compound  space group  system  theory  remark  highest-frequency Γ mode without LO–TO splitting [cm⁻¹]
SrMg3O4  Cmmm, no. 65  -  DFT (PBEsol)  without LO-TO splitting  574
Y2Cu2Sn  Cmmm  -  r2SCAN meta-GGA  without LO-TO splitting  198
Hf2TiPt9  P-3m1, no. 164  (0001) in-plane biaxial strain of -2.25%, no out-of-plane cell relaxation  DFT (PBEsol)  without LO-TO splitting  220
CaZn2S2Te  P3m1, no. 156  -  DFT (PBEsol)  without LO-TO splitting  322
Sn2SiS2Se4  P3m1, no. 156  at 2 GPa  PET-OMat-S+D3(BJ) (machine-learned potential)  without LO-TO splitting  443
BaSe2S  Cc, no. 9  -  PET-MAD-S 1.6+D3(BJ) (machine-learned potential)  doubtful: it relaxed to a cell whose proportions differ from the given one's by over 8%; without LO-TO splitting  341
Rb2SnMg2Te4  C2/m, no. 12  -  PET-OMat-S (machine-learned potential)  without LO-TO splitting  283
VPd2Au  P4/mmm, no. 123  -  PET-OMAD-S (machine-learned potential)  without LO-TO splitting  274
Ba2InBiO6  Fm-3m, no. 225  -  vdW-DF2  without LO-TO splitting  597
V2MoTe6  C2/m, no. 12  [010] axis strained uniaxially by -0.75%  r2SCAN+D3(BJ)  without LO-TO splitting  324
RbSnAlF6  P1, no. 1  -  PET-MAD-S 1.6+D3(BJ) (machine-learned potential)  doubtful; without LO-TO splitting  647
AlB5N6  P3m1, no. 156  +2.25% (0001) biaxial strain  DFT (PBEsol)  without LO-TO splitting  1233
BeZn4Se5  I-4  -  PET-OMat-S+D3(BJ) (machine-learned potential)  without LO-TO splitting  481
ZrIrCuIn  F-43m  -  HSE06 hybrid DFT  without LO-TO splitting  192
AlSc4InN6  P3m1  -  DFT (PBEsol)  without LO-TO splitting  671
InBN2  P-4m2, no. 115  -  DFT (PBEsol)  without LO-TO splitting  881
SrIn2I4  C2/m, no. 12  -2.4% (010) biaxial strain  r2SCAN+rVV10  without LO-TO splitting  141
ScAlSn  Cmcm, no. 63  -  HSE06 hybrid DFT  without LO-TO splitting  298
ScCuS2  R-3m  -  N12  without LO-TO splitting  434
Zr2TaNbGe2  Immm, no. 71  -1.5% (001) biaxial strain  DFT (PBEsol)  without LO-TO splitting  287
In7As2Sb5  R3m  +0.75% uniaxial strain along [11-20]  r2SCAN meta-GGA  without LO-TO splitting  208
Nb2TiNi  P4mm, no. 99  -  MACE-MPA-0 (machine-learned potential)  without LO-TO splitting  220
CrSbF6  R-3  +4.5% shear strain between [1-100] and [0001]  HSE06 hybrid DFT  without LO-TO splitting  596
GaAl3As2Sb2  P3m1, no. 156  +1.12% shear deformation between [0001] and [11-20]  DFT (PBEsol)  without LO-TO splitting  353
SrSn5  P6/mmm, no. 191  in the unit cell of SrIn5  DFT (PBEsol)  without LO-TO splitting  150
ZnCrO3  R-3, no. 148  -  SevenNet-0 (machine-learned potential)  without LO-TO splitting  546
β-KrF2  P4_2/mnm, no. 136  -  r2SCAN+rVV10  without LO-TO splitting  523
CsPdH3  P63/mmc  -  MACE-MPA-0 (machine-learned potential)  without LO-TO splitting  1313
FePt2Ni  P4/mmm, no. 123  [001] axis strained uniaxially by -0.75%  DFT (PBEsol)  without LO-TO splitting  238
ordered GaP0.2As0.8  I-4m2, no. 119  in the unit cell of In5PAs4  DFT (PBEsol)  without LO-TO splitting  270
ordered CdS0.8Se0.2  Cm, no. 8  [010] axis strained uniaxially by +1.5%  DFT (PBEsol)  without LO-TO splitting  290
Sc3NiAu2  P4/mmm, no. 123  -  PET-OMat-S (machine-learned potential)  without LO-TO splitting  245